| Formula | Case | Theory | Shortest bond from adsorbate Hf to surface Pt [Å] | Shortest bond from adsorbate N to surface Pt [Å] | Largest change in Hf-N bond length on adsorption [Å] | Largest change in C-N bond length on adsorption [Å] | Largest change in C-H bond length on adsorption [Å] |
|---|---|---|---|---|---|---|---|
| Hf(NMe2)4 adsorbed on bare Pt(111) | coverage 0.94 per nm², intact | r2SCAN+rVV10 | 2.80 | 2.09 | 0.311 | 0.025 | -0.011 |